compound & space group & system & method & remark & surface energy σ [J/m^2] \\
\hline
Hf$_{5}$CN$_{4}$(110) slab & I4/m, tetragonal & film thickness 10.2 Å & vdW-DF-cx & doubtful: it includes the strain energy of another functional's geometry & 2.6 \\